Simulation summary

Q: What does r²SCAN+rVV10 give for Gd-substituted wurtzite GaN (33.3% cation-site substitution) ((0001) film, in-plane biaxial strain -3%, a single quasi-random Ga32Gd16N48 configuration)?
A: The mean Bader charge on Ga atoms is 1.62 e, the mean Bader charge on Gd atoms is 1.86 e and the mean Bader charge on N atoms is -1.70 e.

Q: What does r²SCAN+rVV10 give for held-flat layered hexagonal Ga0.75Sc0.25N with O on the anion sublattice (12.5% of sites) and compensating vacancies on the cation sublattice (4.17% of sites) (relaxed lattice parameters and positions (zero stress), one Ga34Sc12N42O6 SQS, no configurational averaging)?
A: The mean Bader charge on Ga atoms is 1.71 e, the mean Bader charge on Sc atoms is 1.92 e, the mean Bader charge on N atoms is -1.74 e and the mean Bader charge on O atoms is -1.37 e.

Q: What does r²SCAN+rVV10 give for wurtzite GaN co-doped with Be (12.5% of cation sites) and Hf (12.5% of cation sites) (relaxed lattice parameters and positions (zero stress), one Ga36Be6Hf6N48 SQS, no configurational averaging)?
A: The mean Bader charge on Ga atoms is 1.65 e, the mean Bader charge on Hf atoms is 2.33 e, the mean Bader charge on Be atoms is 1.73 e and the mean Bader charge on N atoms is -1.75 e.

Q: What does r²SCAN+rVV10 give for Sc-substituted wurtzite GaN (16.7% cation-site substitution) ((0001) film, in-plane biaxial strain +1%, a single quasi-random Ga40Sc8N48 configuration)?
A: The mean Bader charge on Ga atoms is 1.65 e, the mean Bader charge on Sc atoms is 1.90 e and the mean Bader charge on N atoms is -1.69 e.

Task: estimate the r²SCAN+rVV10 result for zincblende GaN with 50% Sc cation substitution (relaxed lattice parameters and positions (zero stress), one Ga24Sc24N48 SQS, no configurational averaging).
Answer: mean Bader charge on Ga atoms 1.60 e, mean Bader charge on Sc atoms 1.87 e and mean Bader charge on N atoms -1.74 e

Q: What does r²SCAN+rVV10 give for layered hexagonal (held flat) GaN with Y on 33.3% of the cation sites (stress-free, one quasi-random Ga32Y16N48 cell)?
A: The mean Bader charge on Ga atoms is 1.62 e, the mean Bader charge on Y atoms is 1.99 e and the mean Bader charge on N atoms is -1.74 e.

Task: estimate the r²SCAN+rVV10 result for GaN, layered hexagonal, buckling suppressed by constraint, La dopant on 16.7% of cation sites (εxx = εyy = -2% referred to the wurtzite phase's (0001) plane, one SQS realization, Ga40La8N48).
Answer: mean Bader charge on Ga atoms 1.60 e, mean Bader charge on La atoms 1.88 e and mean Bader charge on N atoms -1.65 e

Q: What does r²SCAN+rVV10 give for GaN, layered hexagonal, buckling suppressed by constraint, La dopant on 4.17% of cation sites (relaxed lattice parameters and positions (zero stress), one Ga46La2N48 SQS, no configurational averaging)?
A: The mean Bader charge on Ga atoms is 1.69 e, the mean Bader charge on La atoms is 1.83 e and the mean Bader charge on N atoms is -1.70 e.

Task: estimate the r²SCAN+rVV10 result for wurtzite GaN with Mg on 8.33% of the cation sites and Zr on 8.33% of the cation sites (stress-free, one quasi-random Ga40Mg4Zr4N48 cell).
Answer: mean Bader charge on Ga atoms 1.66 e, mean Bader charge on Mg atoms 1.70 e, mean Bader charge on Zr atoms 2.30 e and mean Bader charge on N atoms -1.71 e

Q: What does r²SCAN+rVV10 give for planar-constrained hexagonal h-GaN with 16.7% of the cations replaced by Mg and 16.7% by Si (relaxed lattice parameters and positions (zero stress), one Ga32Mg8Si8N48 SQS, no configurational averaging)?
A: The mean Bader charge on Ga atoms is 1.70 e, the mean Bader charge on Mg atoms is 1.71 e, the mean Bader charge on Si atoms is 3.12 e and the mean Bader charge on N atoms is -1.94 e.

Task: estimate the r²SCAN+rVV10 result for GaN, layered hexagonal, buckling suppressed by constraint, Sc dopant on 8.33% of cation sites (εxx = εyy = +3% referred to the wurtzite phase's (0001) plane, one SQS realization, Ga44Sc4N48).
Answer: mean Bader charge on Ga atoms 1.70 e, mean Bader charge on Sc atoms 1.90 e and mean Bader charge on N atoms -1.72 e

Q: What does r²SCAN+rVV10 give for wurtzite GaN co-doped with Ca (8.33% of cation sites) and Ge (8.33% of cation sites) (relaxed lattice parameters and positions (zero stress), one Ga40Ca4Ge4N48 SQS, no configurational averaging)?
A: The mean Bader charge on Ga atoms is 1.65 e, the mean Bader charge on Ca atoms is 1.45 e, the mean Bader charge on Ge atoms is 2.05 e and the mean Bader charge on N atoms is -1.67 e.

Task: estimate the r²SCAN+rVV10 result for polar o-HfO2 with 18.8% of the cations replaced by Ga and 4.69% of the O sites left vacant as compensation (relaxed lattice parameters and positions (zero stress), one Hf26Ga6O61 SQS, no configurational averaging).
Answer: mean Bader charge on Ga atoms 1.99 e, mean Bader charge on Hf atoms 2.72 e and mean Bader charge on O atoms -1.36 e

Q: What does r²SCAN+rVV10 give for wz-GaN with Sc on 25% of all cation sites, ordered into alternate cation layers along c (Ga36Sc12N48 periodic cell, no epitaxial constraint, relaxed lattice)?
A: The mean Bader charge on Ga atoms is 1.65 e, the mean Bader charge on Sc atoms is 1.88 e and the mean Bader charge on N atoms is -1.71 e.

Q: What does r²SCAN+rVV10 give for Si-doped rocksalt GaN with Si on 6.25% of cation sites and charge-compensating cation vacancies on 2.08% (relaxed lattice parameters and positions (zero stress), one Ga44Si3N48 SQS, no configurational averaging)?
A: The mean Bader charge on Ga atoms is 1.76 e, the mean Bader charge on Si atoms is 3.11 e and the mean Bader charge on N atoms is -1.81 e.

Task: estimate the r²SCAN+rVV10 result for Y-substituted wurtzite GaN (33.3% cation-site substitution) ((0001) film, in-plane biaxial strain +3%, a single quasi-random Ga32Y16N48 configuration).
Answer: mean Bader charge on Ga atoms 1.60 e, mean Bader charge on Y atoms 2.00 e and mean Bader charge on N atoms -1.73 e